MgPtRhSc [No. 216] by LDA => electronic DOS in a window of about ±0.2 eV centered on the Fermi energy 0.485 states/eV per atom, ⟨vF⟩ 4.149 10⁵ m/s